{"compound": "supported Rh6 cluster on SiO2(101) in the α-cristobalite phase (NH2 density 4.9 nm⁻²)", "system": "lowest form found, unreacted with the surface", "method": "rev-vdW-DF2", "remark": "the same calculation in r2SCAN+rVV10 missed its lab check; may include a change of the surface itself; includes a change of depth between the clusters; rests on an intact structure that is metastable against reacting with the surface; the surface is metastable, as it has a lower form", "fragmentation energy into adsorbed clusters of 4 and 2 atoms [eV]": 1.83}
{"compound": "Cl dopant at the O site of amorphous In-Ga-O with cation ratio In:Ga = 1:1", "system": "Fermi level at the conduction band minimum, against ½Cl2 and ½O2", "method": "HSE06 (relaxed in HSE06)", "remark": "a learned potential made the glass; not checked against measurements", "standard deviation of the site-dependent formation energy for the charge state q = +1 [eV]": 0.35}
{"compound": "diffusion of W in bulk bcc Mo", "method": "RPBE", "remark": "the same calculation in r2SCAN missed its lab check", "ΔE_sub of W relative to the most stable W state there [eV]": 0.00, "relative stability of the W_Mo–V_Mo pair (energy above the most stable W state there) [eV]": 2.76}
{"compound": "nickel (Ni)", "space_group": "Fm-3m", "system": "unsupported nanowire of diameter 0.99 nm with its axis along [110], made, 18 atoms per repeat, 300 K, current along the wire, by projection on atomic spheres", "method": "DFT (PBEsol)", "fraction of the ballistic conductance carried by undercoordinated atoms [%]": 70.0}
{"compound": "Mg-doped rock-salt CaO (1 Mg replacing Ca in 16 formula units)", "system": "stress-free, space group Im-3m, pseudocubic axes a ≤ b ≤ c, single domain at 0 K and fixed strain", "method": "r²SCAN+rVV10 with PBEsol's Born charges and ε∞", "remark": "this method missed its lab check", "mean static relative permittivity": 15.9, "static dielectric constant along a": 15.9, "εb(0)": 15.9, "static permittivity εc": 15.9}
{"compound": "a-In-Ga-Zn-O (In:Ga:Zn = 5:1:3) containing an O_i defect", "system": "mean over sites", "method": "HSE06 hybrid DFT", "remark": "a learned potential made the glass; not checked against measurements; it may sooner change its charge at most sites; a lower hop is often missed", "lowest single-hop barrier (charge -2, the spare oxide ion moves on) [eV]": 0.99, "lowest single-hop barrier (charge 0, the O-O bond passes to another pair of O) [eV]": 1.44}
{"compound": "amorphous indium gallium zinc oxide with an atomic ratio of In:Ga:Zn = 3:2:1", "system": "In atom (bonded to 6 O at 2.10 to 2.25 Å), defect-free, quenched sample 4", "method": "r2SCAN meta-GGA", "remark": "such values missed their lab check, which had only other elements; a learned potential made the glass", "¹¹⁵In quadrupole coupling C_Q (eQV_zz/h) [MHz]": -169, "quadrupolar asymmetry parameter ηQ": 0.86}
{"compound": "surface-hydroxylated m-ZrO2(-111) (4.5 OH_br/nm²)", "system": "N atom (in C16H41HfN4; bonded to 2 C and Hf; N-C 1.46 to 1.47 Å, N-Hf 2.03 Å) of reacted Hf(NEt2)4 (turned into C16H41HfN4 (with H from the slab, on O)), coverage 0.56 per nm²", "method": "PBEsol ΔSCF on r²SCAN+rVV10 geometries", "remark": "its lab check passed, but had no case like this; other products may be lower", "N 1s binding energy (referenced to the vacuum level of the adsorbate-free surface, calibrated to one measured line) [eV]": 402.44}
{"compound": "aqueous conversion of [Ce(C4H5NO4)(H2O)6]⁺ (tricapped trigonal prismatic, doublet, ligand bound by 1 amine N and 2 carboxyl O) to [Ce(C4H6NO4)(OH)(H2O)5]⁺ (capped octahedral, doublet, ligand bound by 1 carboxyl O, protonated at amine N)", "system": "balanced by liquid water; ligand, in any protonation state: iminodiacetate", "method": "PBE0-D3(BJ)/SMD//B3LYP-D4 with no outer waters", "remark": "not checked against measurements; a structure keeps a stray imaginary mode", "standard Gibbs energy change (ΔG°, 25 °C) [kJ mol⁻¹]": 27.7}
{"compound": "indium zinc oxide (amorphous, 1 In per 5 Zn)", "system": "O atom (bonded to 2 In and 1 Zn; to 2 In and 2 Zn without the defect; 2.51 Å from the defect) at an O vacancy holding two H (charge +2; as one H on metal and a hydroxyl; the missing O was bonded to 2 In and 2 Zn; nearest metals Zn at 1.8 Å, In at 2.4 Å, In at 2.4 Å, Zn at 2.8 Å and Zn at 3.6 Å)", "method": "r2SCAN meta-GGA", "remark": "such values missed their lab check; a learned potential made the glass", "C_Q(¹⁷O) [MHz]": 5.45, "quadrupolar asymmetry parameter ηQ": 0.39}
{"compound": "reaction Al(iPr-amd)Cl* → Al(iPr-amd)* + Cl* on Al-terminated Ni2Al3(10-11)", "system": "iPr-amd: N,N'-diisopropylacetamidinate", "method": "harmonic transition-state theory on optB88-vdW//rev-vdW-DF2", "remark": "the same calculation in rev-vdW-DF2 missed its lab check on barriers", "log10 of the rate constant of the forward reaction in s⁻¹ at 200 °C": 2.1, "log10 of the rate constant of the forward reaction in s⁻¹ at 300 °C": 4.2, "log10 of the rate constant of the forward reaction in s⁻¹ at 400 °C": 5.7, "log10 of the reverse rate constant in s⁻¹ at 300 °C, per site at unit coverages": 5.9}
{"compound": "pristine RuAl(110)", "system": "ordered monolayer of the thiol C11H24S (R-SH → RS* + ½ H2, R = undecyl), 3.99 molecules per nm², 1 per cell", "method": "optB88-vdW on rev-vdW-DF2 geometries", "remark": "this kind of calculation missed its lab check; r2SCAN+rVV10's magnetism here may be an artefact; such changes were mostly too negative; noisy by about 0.05 eV", "work function shift ΔΦ on coating [eV]": -1.15}